First-principles data

compound	space group	theory	remark	theoretical band gap [eV]
BaBiO2(NO3)	Cm	HSE06	-	3.37
Sc2ZrCu9	R-3m	r²SCAN	-	0.00
K2RuTe3O12	R-3m	HSE06	-	2.31
Rb2BaCeS4	Imma	HSE06	-	1.96
AgGaTeSe	I2_12_12_1	HSE06	-	1.33
RbYSnCl6	P312	HSE06	-	4.78
Fe3GeC	Cmcm	HSE06	-	0.00
Ra2ZnPuO6	Fm-3m	HSE06	-	2.68
Sn2VI6	C2/m	HSE06	-	2.35
NiScON	P4/mmm	HSE06	-	2.08
K3PdF6	P2_1/c	HSE06	-	2.79
DyCuGe	P6_3mc	HSE06	4f levels left out	0.00